Simulation summary

Calculations on the Au–Sb complex (Au_Si–Sb_Si) in elemental silicon (charge +1, spin 1/2, about Cs symmetry, nucleus: Au with 3 Si at 2.41 to 2.42 Å and 1 Sb at 2.61 Å, part of the defect, 2.42 Å from the atom with the most spin) with HSE06 hybrid DFT (remark: transition-metal guests' couplings missed their lab check; the ground state is unsure) yield a principal ¹⁹⁷Au hyperfine value (smallest in size) of 4.66 MHz, a principal ¹⁹⁷Au hyperfine value (middle in size) of -53.2 MHz, a principal ¹⁹⁷Au hyperfine value (largest in size) of -55.6 MHz and a core-polarization part of the isotropic ¹⁹⁷Au hyperfine coupling of -2.40 MHz.